DFT results

Task: estimate the r2SCAN with HSE06 band edges result for Si on N's site in InAl7N8 (space group Cm) (an ordered alloy, on the 2a site with 4 Al neighbours at a mean 1.94 Å, with the pure elements as reservoirs) (remark: not checked against measurements).
Answer: E_form (EF at midgap) 7.46 eV and defect charge state q (EF at midgap) 0.00 e

Task: estimate the r2SCAN result for a Zn atom (neighbours O at 1.93, 1.96 and 2.05 Å; nearest metal Ga at 2.48 Å; 2.25 Å from the defect) at an O vacancy (charge +1; the missing O was bonded to 1 In, 1 Ga and 2 Zn; nearest metals Ga at 1.9 Å, Zn at 2.2 Å, Zn at 2.2 Å, In at 2.4 Å and In at 3.5 Å) in amorphous In-Ga-Zn oxide (In:Ga:Zn = 3:2:1) (remark: a learned potential made the glass; it may ionize in a larger cell; this form is never the stable one in HSE06).
Answer: s-like net spin within the atom's PAW radius 0.069 electrons, p-projected spin density integrated over the atomic PAW sphere 0.068 electrons and d-orbital spin population in the atom's PAW sphere 0.010 electrons

Task: estimate the DD-PBE0 on HSE06 geometries result for copper replacing silicon in α-quartz silica (charge +1, spin 2, about C2 symmetry, nucleus: Cu with 4 O at 1.74 to 1.99 Å, part of the defect and with the most spin) (remark: transition-metal guests' couplings missed their lab check; a lower, rearranged state exists; the orbital term is left out, and may be large).
Answer: ⁶³Cu anisotropic hyperfine constant b (A∥ = a + 2b) 90.0 MHz

Task: estimate the detailed balance with unit sticking on RPBE//rev-vdW-DF2 result for cod adsorbed on Ir(211) (cod: 1,5-cyclooctadiene) (remark: the same calculation in rev-vdW-DF2 missed its lab check on binding energies).
Answer: base-10 logarithm of the desorption rate constant in s⁻¹ at 200 °C 3.3, base-10 logarithm of the desorption rate constant in s⁻¹ at 300 °C 5.9 and base-10 logarithm of the desorption rate constant in s⁻¹ at 400 °C 7.8

Task: estimate the HSE06 result for an interstitial arsenic atom in silicon-I (total magnetic moment 0 μB for q = +1 and 1 μB for q = 0) (remark: one vibration describes it poorly; such values missed their lab check).
Answer: electron–phonon coupling strength (Huang–Rhys factor) in charge state +1, from the geometry of charge state 0 22, effective phonon frequency ħΩ for charge state +1 in the +1/0 configuration coordinate diagram 14 meV, electron–phonon coupling strength (Huang–Rhys factor) in charge state 0, from the geometry of charge state +1 24, effective phonon frequency ħΩ for charge state 0 in the +1/0 configuration coordinate diagram 13 meV, emission FWHM at 0 K for electron capture in charge state +1 0.07 eV and emission linewidth at 0 K for hole capture by the 0 charge state 0.07 eV

Q: What does collision-limit rate theory on PW6B95-D3(BJ)//ωB97X-D3(BJ) give for HfI4 + AlH(CH3)2 → HfHI3 + Al(CH3)2I (gas-phase ligand exchange) (remark: not checked against measurements; no saddle was found, and the real rate may be far lower)?
A: The decadic logarithm of an upper limit on the reaction rate constant in cm³ per molecule per second at 100 °C in the high-pressure limit is -13.3, the decadic logarithm of an upper limit on the reaction rate constant in cm³ per molecule per second at 200 °C in the high-pressure limit is -12.1, the decadic logarithm of an upper limit on the reaction rate constant in cm³ per molecule per second at 300 °C in the high-pressure limit is -11.4 and the decadic logarithm of an upper limit on the reaction rate constant in cm³ per molecule per second at 400 °C in the high-pressure limit is -10.8.

Q: What does RPBE give for interstitial N at the Σ5 (310)[001] symmetric tilt grain boundary in θ-CuAl2 (1 solute atom per 0.91 nm²) (remark: not checked against measurements)?
A: The segregation energy at the most stable site, relative to an interstitial site in bulk CuAl2 (negative = favourable) is -0.17 eV.

Task: estimate the r2SCAN+rVV10 result for the reaction OH* + CF3C2H4SH → C3H4F3S* + H2O on amorphous Al2O3 with 7.2 OH per nm² (1.11 nm² cell) (remark: one patch of a glass that a learned potential made; the slab has a lower form).
Answer: length of the Al-S bond created by the reaction, measured in the product 2.25 angstrom

Task: estimate the PBEsol ΔSCF on HSE06 geometries result for a Si atom (bonded to 1 O at 1.65 Å and 3 Si at 2.35 to 2.47 Å; 1.2 Å into the Si from the interface) in a stack of SiO2 on (001) silicon (remark: atoms' shifts narrowly missed their lab check; one small model of the interface; the frozen core made Si's shifts 12% too large in test molecules).
Answer: silicon 2p binding energy minus its average over the interior of the Si layer 0.97 eV, initial-state contribution to the Si 2p core-level shift relative to the mean line inside the Si 0.70 eV and final-state contribution to the Si 2p core-level shift relative to the mean line inside the silicon 0.27 eV

Task: estimate the r2SCAN result for an O atom (bonded to 2 In and 2 Zn; 2.84 Å from the defect) at an O vacancy holding one H (charge +1; as H on metal; the missing O was bonded to 4 Zn; nearest metals Zn at 1.7 Å, Zn at 2.0 Å, Zn at 2.4 Å, Zn at 2.6 Å and Zn at 3.4 Å) in amorphous In-Zn-O with In:Zn = 1:3 (remark: not checked against measurements; a learned potential made the glass; includes a lasting rearrangement of the glass; without the cell's charged background, about 0.2 eV higher per unit of positive charge; with the core hole its sign may differ).
Answer: O 1s XPS binding energy shift (initial-state approximation) referenced to the mean of all O sites in the defect-free film -0.05 eV and initial-state oxygen 1s core-electron binding energy minus that of the same atom without the defect 0.16 eV

Q: What does r2SCAN+rVV10 give for the H2S/NiAl(110) adsorption system with a bare substrate (molecularly adsorbed at 1.08 per nm²)?
A: The shortest interfacial S-Ni bond, adsorbate S to substrate Ni is 2.26 angstrom and the maximum change in S–H bond length upon adsorption is 0.012 angstrom.

Q: What does r2SCAN+rVV10 give for (111)-oriented polar orthorhombic Hf0.5Zr0.5O2 (space group Pca2_1) between short-circuited (0001)-oriented ruthenium electrodes (6 cation planes thick, ordered alloy, hcp Ru strained to fit the film, abrupt single-domain model, polarization counted from cubic fluorite, with 1/2 O removed and 1/2 F added for each outermost cation at its top interface, polarized toward the top interface, at the interface that the polarization points toward) (remark: not checked against measurements)?
A: The surface density of contacts between the film's O and the electrode's Ru is 4.4 per nm², the length of the shortest contact between oxygen in the film and ruthenium in the electrode is 2.03 angstrom, the mean interfacial bond length between film O and electrode Ru is 2.07 angstrom, the surface density of contacts between the film's Hf and the electrode's Ru is 15.5 per nm², the length of the shortest contact between hafnium in the film and ruthenium in the electrode is 2.86 angstrom and the mean interfacial bond length between film Hf and electrode Ru is 3.28 angstrom.

Q: What does RPBE//r2SCAN+rVV10 give for the reaction ZrBr3* + F* → Zr vacancy + ZrFBr3(g) at a top Zr atom (originally bonded to 6 F) on (-111) surface of β-ZrF4 (1.80 nm² surface cell) (remark: not checked against measurements; a state may be metastable)?
A: The desorption energy of the volatile etch product is -0.67 eV.

Task: estimate the HSE06 on r2SCAN geometries result for an H atom (neighbours Ga at 1.62 Å (which has 3 O), In at 2.13 Å (4 O); nearest O at 2.80 and 2.80 Å) at an O vacancy holding two H (charge +2; as one H on metal and a hydroxyl; the missing O was bonded to 2 In and 1 Ga; nearest metals Ga at 1.7 Å, In at 2.0 Å, In at 2.3 Å, In at 3.6 Å and Zn at 4.6 Å) in low-density amorphous InGaZnO4 (4.75 g/cm³) (remark: such values missed their lab check, which had only other elements; a learned potential made the glass).
Answer: ²H NMR quadrupolar coupling parameter C_Q 0.081 MHz and EFG asymmetry parameter η 0.10

Task: estimate the rev-vdW-DF2 result for Mo_Te defect in a free-standing 2H-MoTe2 monolayer (remark: not checked against measurements).
Answer: formation energy when neutral (from bcc Mo and solid Te) 3.94 eV, defect formation energy in the neutral charge state, Mo-rich limit 3.68 eV and defect formation energy in the neutral charge state, Te-rich limit 4.47 eV

Q: What does ωB97X-D3(BJ) give for the gas-phase silylation Cu(P(CH3)3)Cp + SiH4 → Cu(P(CH3)3)(SiH3) + CpH?
A: The r(Cu–C) of the reacting bond in the first reactant is 2.22 angstrom, the first-reactant Mayer bond order for the Cu–C bond that undergoes reaction is 1.34, the Hirshfeld partial charge on the Cu atom of the first reactant is 0.28 e, the R_H–Si (reacting bond in reactant 2) is 1.48 angstrom and the H–Si Mayer bond order in the second reactant (reacting bond) is 0.96.

Q: What does PBEsol ΔSCF on r2SCAN+rVV10 geometries give for a surface Ru atom (bonded to H, 6 Al and 4 Ru; level with the adsorbate-free surface's top heavy atom; one of 2 alike) beside intact adsorbed Al(NMe2)3 on pristine RuAl(110) (at a coverage of 1.00/nm²) (remark: its lab check passed, but had no case like this; its calibration, in a metal, may not carry over)?
A: The binding energy of the Ru 3d5/2 photoemission line (zero at the Fermi level, calibrated using one measured line) is 278.62 eV.

Task: estimate the CCSD(T)//ωB97X-D3(BJ) result for dissociative electron attachment to gas-phase AsH2I yielding AsH2⁻ + I (remark: not checked against measurements).
Answer: thermodynamic threshold energy at 0 K 0.75 eV

Q: What does r2SCAN give for an interstitial iron atom in cuprous oxide (space group Pn-3m)?
A: The d_min(Fe–O), q = +2 is 1.85 angstrom and the d_min(Fe–O), q = +1 is 1.86 angstrom.

Task: estimate the r2SCAN+rVV10 result for the Al(111)/wz-AlN(0001)/Al(111) heterostructure under short-circuit conditions (film: 6 cation layers, single domain, electrodes: FCC Al strained to film, interfaces: abrupt, layer numbering: ascending in the direction of P) (remark: not checked against measurements; an electrode reconstructed).
Answer: average cation charge from Bader analysis in cation layer 1 2.40 e, average cation charge from Bader analysis in cation layer 2 2.40 e, average cation charge from Bader analysis in cation layer 3 2.40 e, average cation charge from Bader analysis in cation layer 4 2.40 e, average cation charge from Bader analysis in cation layer 5 2.40 e and average cation charge from Bader analysis in cation layer 6 2.13 e

Task: estimate the r2SCAN+rVV10 result for monoclinic (P21/c) HfO2 with Ba on 3.12% of the cation sites and compensating vacancies on 1.56% of the O sites (clamped to the polar phase's (111) plane at -1% biaxial strain, in its own lowest orientation, one quasi-random Hf31BaO63 cell) (remark: not checked against measurements).
Answer: pseudocubic short-axis length 5.066 angstrom, bpc (apc ≤ bpc ≤ cpc) 5.147 angstrom and longest pseudocubic lattice parameter 5.378 angstrom

Task: estimate the RPBE//rev-vdW-DF2 result for the reaction Ni(CH2CHCH2)(Cp)* → Ni(CH2CHCH)(Cp)* + H* on Ni/Si-terminated NiSi(111) precovered with 2.6 Si per nm² (1.16 nm² cell) (remark: the clean surface was searched harder than the layer; it binds differently on the clean surface).
Answer: coverage-induced shift of the transition-state energy from its clean-surface value, both relative to the gas phase -0.16 eV

Q: What does rev-vdW-DF2//r2SCAN+rVV10 give for O3 on fluorinated cubic bixbyite Y2O3(111) with F_br at 3.1 nm⁻² (molecularly adsorbed at 0.52 per nm²) (remark: not checked against measurements; the gap nearly closes, so it's sensitive to the cell and method)?
A: The energy of adsorption, negative when adsorption is favorable is -1.05 eV.

Q: What does detailed balance with unit sticking on rev-vdW-DF2 give for Al(CH3)2Br(ads) on Al3Ti(110) with Al termination (remark: this method missed its lab check on binding energies; an adsorbate has partly split; some starts fell apart, so it may be short-lived)?
A: The base-10 logarithm of the desorption rate constant in s⁻¹ at 200 °C is 5.5, the base-10 logarithm of the desorption rate constant in s⁻¹ at 300 °C is 7.5 and the base-10 logarithm of the desorption rate constant in s⁻¹ at 400 °C is 8.9.